{"formula": "SrZrAg2Zn2", "sg": "P-3m1", "xc": "r²SCAN", "remark": "doubtful", "Drude plasma energy (along c) [eV]": 2.030, "resistivity times mean free path, ρλ (along c) [10⁻¹⁶ Ω m²]": 48.80}